r2SCAN+rVV10 gives a vacuum-separated ZrO2 (001) slab containing 6 cation layers and constructed from the monoclinic structure (space group P21/c) (2×1 cell, bare, doped with 1 N for O and 1 F for O per 54 Å² cell, dopants in the second cation layer) (remark: not checked against measurements) a solution energy (taking up HF and NH3 and giving off H2O) of 1.777 eV per N and a change on doping in the vacuum-level step (face near the dopants minus far face) of -0.01 eV.

r2SCAN+rVV10 predicts that the band of the antisymmetric deformation of CH3 bonded to N (11 modes per cell) at the reacting site after the step Hf-O-H* + Zr(NMe2)4 → Hf-O-Zr(NMe2)3* + HNMe2 (earlier: HfCl4 binds at O-H and loses Cl as HCl, then H2O replaces the grafted group's Cl with OH, releasing HCl (three times)) on α-cristobalite SiO2(101) slab bearing 4.9 single silanols (≡Si-OH) per square nanometer of surface (cell area 1.6 nm²) (remark: such values missed their lab check in r2SCAN+rVV10; the product may have lower forms) has a harmonic wavenumber of the band's lowest mode of 1459 cm-1 and a harmonic wavenumber of the band's highest mode of 1514 cm-1.

HSE06 ΔSCF on r2SCAN+rVV10 geometries predicts that a C atom (bonded to 2 F and C; one of 2 alike) of intact adsorbed hexafluorobutadiene on fluorinated monoclinic HfO2(-111), with 18.3 F per nm² (coverage 0.76 per nm²) (remark: its lab check passed, but had no case like this; the surface is metastable, as it has a lower form) has a core-level C 1s binding energy (from the vacuum level of the adsorbate-free surface, calibrated to one measured line) of 295.81 eV.

r2SCAN on r2SCAN+rVV10 geometries gives a Cl atom (bonded to 3 Co of the surface) of the adsorbed product of the step AlCl3 → AlCl2* + Cl* on Co(0001) (clean surface) (areal coverage of 1.19 per square nanometer) (remark: the product may have lower forms) a Bader charge of Cl (ground state) of -0.54 e, a Bader charge of Cl (with the core hole, counting its charge) of -0.04 e and an adsorbate's gain of Bader electrons with the core hole (which overstates the charge transfer) of 0.56.

r2SCAN+rVV10 on rescaled rev-vdW-DF2 geometries predicts that subsurface interstitial S under the Si-terminated NiSi2(111) surface (2.0 S atoms/nm², most stable site 2.58 to 5.16 Å deep) (remark: the same calculation in rev-vdW-DF2 missed its lab check on pure metals; a whole plane shifted sideways, so it may depend on the slab's size) has an absorption energy (S taken from gaseous H2S minus H2, negative if exothermic) of 4.06 eV and an energy relative to S on the surface of 5.02 eV.

r2SCAN with HSE06 band edges predicts that a P interstitial defect in ordered Mg0.25Zn0.75Se (P-43m, #215) (ordered alloy, under the most favorable growth conditions for the defect, Δμ_P = 0 eV relative to the elemental phase) (remark: a lower state may be missing; not checked against measurements) has a formation energy with Fermi level at valence band top (charge +2) of 1.41 eV, a formation energy with Fermi level at valence band top (charge +1) of 1.64 eV, a formation energy with Fermi level at valence band top (charge 0) of 3.10 eV, a formation energy with Fermi level at valence band top (charge -1) of 4.80 eV and a formation energy with Fermi level in mid gap of 2.95 eV.

ωB97M-V on a saddle from the learned potential OrbMol-v2 gives the gas-phase oxidative addition TaHCp2 + PH3 → TaH2(PH2)Cp2 (remark: not checked against measurements; DFT didn't confirm this saddle; strong spin-orbit coupling is left out) a transition-state electronic energy relative to the separated reactants (triplet path) of 165.9 kJ/mol.

PBEsol ΔSCF on HSE06 geometries predicts that an O atom (bonded to 3 Al at 1.83 to 1.93 Å; 4.7 Å from the defect's centre; 4.0 Å into the amorphous Al2O3 from the interface) at an O vacancy (charge +2; 0.4 Å into the amorphous Al2O3 from the interface) in a stack of amorphous In3GaZn2O8 with an amorphous Al2O3 overlayer (remark: atoms' shifts narrowly missed their lab check; one small model of the interface; includes a wider rearrangement of the stack; not converged with the cell's size) has a core-level O 1s binding-energy shift (relative to the mean line inside the amorphous Al2O3 without the defect) of 0.88 eV and an initial-state part of the O 1s shift (relative to the mean line inside the amorphous Al2O3 without the defect) of 1.04 eV.